Simulation summary

Within r²SCAN, ScAg2Sn (Pmmn) is found to have an imaginary dielectric function ε2 (interband only) at 3 eV of 11 and an imaginary dielectric function ε2 (interband only) at 5 eV of 8.5. Within r²SCAN, Sr2Ag3Sn2 (C2/m) is found to have a ħω_p (intraband, unscreened) of 3.70 eV, a smallest principal Drude plasma energy ħω_p of 2.39 eV, a lowest plasmon frequency of 11.04 eV, a −Re(ε)/Im(ε) at a wavelength of 633 nm of 0.23, a solar-weighted absorptance of an optically thick sample of 44 % and a daylight transmittance of a 10 nm film of 29 %. Within r²SCAN, SrCa(CO3)2 (C2/c) is found to have a B/G ratio of 2.52, a vl of 5.81 km/s, a transverse speed of sound of 2.96 km/s, a Debye velocity of 3.32 km/s, a T_Debye of 425 K and a minimum lattice contribution to the thermal conductivity of 1.2 W m⁻¹ K⁻¹. La2Au4ZnBi (P-3m1) was studied in r²SCAN, where its per-atom electron population of the occupied La(5d) states equals 2.3, its centre of gravity of the occupied La 5d states with respect to the Fermi energy equals -2.70 eV, its per-atom electron population of the occupied La(4f) states equals 0.2, its centre of gravity of the occupied La 4f states with respect to the Fermi energy equals -2.42 eV, its per-atom electron population of the occupied Au(5d) states equals 9.6 and its centre of gravity of the occupied Au 5d states with respect to the Fermi energy equals -4.62 eV. Within r²SCAN, Hf2Pd2Ag2InAl (P-4m2) is found to have an imaginary dielectric function ε2 (interband only) at 0.5 eV of 23, an imaginary dielectric function ε2 (interband only) at 0.75 eV of 21, an imaginary dielectric function ε2 (interband only) at 1 eV of 27, an imaginary dielectric function ε2 (interband only) at 1.25 eV of 30, an imaginary dielectric function ε2 (interband only) at 1.5 eV of 24 and an imaginary dielectric function ε2 (interband only) at 2 eV of 13. Within r²SCAN, Ni2Rh (P21/m) is found to have a per-atom electron population of the occupied Ni(3d) states of 8.7, a centre of gravity of the occupied Ni 3d states with respect to the Fermi energy of -2.28 eV, a per-atom electron population of the occupied Rh(4d) states of 8.3 and a centre of gravity of the occupied Rh 4d states with respect to the Fermi energy of -3.10 eV. Within HSE06, TaVIr2Ge2 (Pm) is found to have a theoretical band gap of 1.22 eV. KAc(SO4)2 (P-1) was studied in r²SCAN, where its average atomic basin volume of potassium from Bader analysis equals 18.4 Å3, its average atomic basin volume of actinium from Bader analysis equals 21.2 Å3, its average atomic basin volume of sulfur from Bader analysis equals 3.4 Å3 and its average atomic basin volume of oxygen from Bader analysis equals 15.1 Å3. MnPt2Cu (I4/mmm) was studied in r²SCAN, where its compression modulus equals 193 GPa. Within r²SCAN, Zr6MoZn (I4/mmm) is found to have a Zr–Mo nearest-neighbor distance of 2.88 angstrom, a Zr–Zn nearest-neighbor distance of 2.88 angstrom and a dNN(Zr–Zr) of 3.14 angstrom. Within r²SCAN, Ti2NiRh2CuAl2 (P-4m2) (remark: metallic, and in good metals electrons carry most of the heat) is found to have a B/G ratio of 2.71, a vl of 6.16 km/s, a transverse speed of sound of 3.06 km/s, a Debye velocity of 3.44 km/s, a T_Debye of 429 K and a minimum lattice contribution to the thermal conductivity of 1.2 W m⁻¹ K⁻¹. Within HSE06, Pb2CeCrO6 (P21/c) is found to have a theoretical smallest direct band-gap energy Eg,dir of 1.31 eV and a theoretical E_gap with SO coupling of 1.16 eV.